{"compound": "Hg2Zn2SSeTe2", "space_group": "Pmm2", "method": "PET-OMat-S (machine-learned potential)", "energy of mixing from Zn4SSeTe2 and Hg4SSeTe2 in the P-4m2 structure [meV/atom]": 14.72}
{"compound": "Co5BSi2", "space_group": "I4/mcm", "method": "GGA-PBEsol", "volume [Å³ per atom]": 9.7}
{"compound": "Li2CaBr4", "space_group": "C2/m", "method": "HISS", "calculated band gap [eV]": 6.46}
{"compound": "KScSeTe", "space_group": "R3m", "system": "neutral Sc-on-K antisite, 28-atom cell", "method": "HSE", "calculated widest gap near the Fermi level [eV]": 1.099, "calculated gap between filled and empty levels [eV]": 0.317, "net spin moment of the cell [μB]": 2, "largest spin moment on one atom [μB]": 0.728}
{"compound": "CdPb2SnS4", "space_group": "P4/mmm", "method": "PET-MAD-S 1.6 (machine-learned potential)", "shear modulus (Hill average) [GPa]": 28.46, "Young's modulus (Hill average) [GPa]": 73.72, "highest zone-centre vibration of the computed cell [cm⁻¹]": 151.3, "Poisson's ratio (Hill average)": 0.295, "longitudinal speed of sound in a polycrystal [km/s]": 3.885, "transverse speed of sound in a polycrystal [km/s]": 2.095}
{"compound": "BiSnAu", "space_group": "F-43m", "system": "neutral Bi-on-Sn antisite (Bi_Sn), 24-atom supercell, elemental reference states", "method": "GGA-PBEsol", "formation energy [eV]": 0.08}
{"compound": "AuAgBaF12", "space_group": "Pmm2", "method": "HSE06+D3", "remark": "doubtful: the cell and its end members may not have kept one structure", "energy of mixing from BaAu2F12 and BaAg2F12 in the P-4m2 structure [meV/atom]": -0.140}
{"compound": "SrPdP", "space_group": "Amm2", "method": "HSE", "calculated band gap [eV]": 0.00}
{"compound": "ZnCd7SeTe7", "space_group": "Cm", "system": "P on the Te site (P_Te) (site 3 of 7), 1 in every 21 substituted", "method": "PET-OMat-S (machine-learned potential)", "substitution energy [eV]": 1.17}
{"compound": "K4Ag2SbBi", "space_group": "Amm2", "method": "GGA-PBEsol", "static dielectric constant": 12.8}
{"compound": "Ag8P", "space_group": "I4/mmm", "system": "neutral missing Ag atom (v_Ag) (next to 11 Ag and 1 P), 27-atom supercell, Ag-rich conditions", "method": "MS1", "remark": "doubtful: it includes the strain energy of another functional's geometry", "formation energy [eV]": 0.78}
{"compound": "Ga3AlNP3", "space_group": "Pmm2", "system": "Si substituting for Ga (site 3 of 3), 1 in 12", "method": "optB88-vdW", "calculated widest gap near the Fermi level [eV]": 0.810, "calculated gap between filled and empty levels [eV]": 0.000}
{"compound": "In2GeS", "space_group": "I-42d", "method": "r²SCAN", "volume [Å³ per atom]": 27.8}
{"compound": "SnSb2Te4", "space_group": "R-3m", "system": "Ir on the Sb site (Ir_Sb), 1 in every 8 substituted", "method": "HSE", "calculated widest gap near the Fermi level [eV]": 0.488, "calculated gap between filled and empty levels [eV]": 0.488}
{"compound": "Al5P2AsSb2", "space_group": "Imm2", "system": "neutral As-on-Sb antisite (As_Sb), simulation box of 70 atoms", "method": "B3PW91", "calculated widest gap near the Fermi level [eV]": 1.872, "calculated gap between filled and empty levels [eV]": 1.872}
{"compound": "W3GeSi5(110) surface", "space_group": "I4mm", "system": "6.8-Å-thick slab", "method": "r2SCAN+SOC", "calculated band gap [eV]": 0.00}
{"compound": "Cd4HgS3Se2", "space_group": "Imm2", "method": "PET-MAD-S 1.6 (machine-learned potential)", "volume [Å³ per atom]": 26.9}
{"compound": "CrCs2F6", "system": "(110) thin film, thickness of about 13 Å, with substitution of the outermost F by Br", "method": "r²SCAN", "calculated band gap [eV]": 0.00}
{"compound": "Ta3Ru2Al", "space_group": "P4/mmm", "system": "(110) surface, 8.4 Å film", "method": "r²SCAN", "surface energy [J/m²]": 2.25}
{"compound": "antiperovskite Mn4N", "lab value": "ordered moment 3.85 μB (ε, for Mn, 77 K, Mn I site, neutron diffraction)", "method": "r²SCAN", "density of states within about 0.4 eV of the Fermi level [states/eV per atom]": 0.786, "spin polarisation near the Fermi level [%]": -52.43, "largest spin moment on one atom [μB]": 3.897}
{"compound": "beta-CdAg2I4(101) surface", "space_group": "I-42m", "system": "11.3-Å-thick slab", "method": "LDA", "ionization energy [eV]": 6.19}
{"compound": "Mo4Ge3Si5", "space_group": "P4mm", "system": "Ta on the Mo site (Ta_Mo) (site 4 of 4), 1 in every 16 substituted", "method": "PET-OMat-S (machine-learned potential)", "substitution energy [eV]": 0.10}
{"compound": "WNbCu6Te8", "space_group": "P-4m2", "system": "neutral Nb-on-Te antisite (Nb_Te) (next to 3 Cu and 1 Nb), 32-atom supercell, elemental reference states", "method": "SG4", "remark": "doubtful: it includes the strain energy of another functional's geometry", "formation energy [eV]": 4.64}
{"compound": "CoMgK2H6", "space_group": "P-3m1", "method": "r2SCAN+rVV10", "calculated band gap [eV]": 0.00}
{"compound": "ZnSiO3", "space_group": "Ibam", "system": "vanadium on the Zn site, 1 in every 8 substituted", "method": "r²SCAN", "calculated gap between filled and empty levels [eV]": 0.137}
{"compound": "Co2BaO3", "space_group": "P2/m", "method": "BEEF-vdW", "density of states within about 0.4 eV of the Fermi level [states/eV per atom]": 0.795, "spin polarisation near the Fermi level [%]": -68.31, "largest spin moment on one atom [μB]": 1.400}
{"compound": "CsPdCl3", "space_group": "Ibam", "system": "(110) surface, 8.3 Å film", "method": "HSE", "calculated band gap [eV]": 3.01}
{"compound": "GaPdF6", "space_group": "P-1", "system": "neutral missing F atom (v_F) (site 3 of 3), 32-atom supercell, elemental reference states", "method": "r2SCAN+D3(BJ)", "formation energy [eV]": 2.39}
{"compound": "NpCl4(110) surface", "space_group": "I41/amd", "system": "17.4-Å-thick slab", "method": "SevenNet-0 (machine-learned potential)", "surface energy [J/m²]": 0.06}
{"compound": "Bi3ScSe6", "space_group": "P21/m", "method": "r²SCAN", "lowest optical phonon at the zone centre (negative if imaginary) [cm⁻¹]": 13.67}
{"compound": "Cs2Te3(100) surface", "space_group": "Immm", "system": "4.4-Å-thick slab", "method": "GGA-PBEsol", "surface energy [J/m²]": 0.16}
{"compound": "Y3GeTe2", "space_group": "Immm", "method": "LDA", "density of states within about 0.2 eV of the Fermi level [states/eV per atom]": 0.338}